DFT results

## V_O near the a-Al2O3/a-InGaZnO4 interface, 2.0 Å into the amorphous Al2O3 from interface 2
HSE06 results
remark: one site in one model; one charge is only metastable; a lower structure may be missing; this method missed its lab check
ε(+2/+1) − E_VBM, a-InGaZnO4: 4.83 eV
ε(+2/0) − E_VBM, a-InGaZnO4: 3.85 eV

## the gas-phase dissociation AlH(NHtBu) → Al(NHtBu) + H
r²SCAN-D4//ωB97X-D3(BJ) results
remark: not checked against measurements
bond dissociation energy at 0 K: 2.01 eV